Simulation summary

When TiW3 [R-3m, No. 166] is calculated with r2SCAN meta-GGA, the formation energy is -0.04 eV/atom.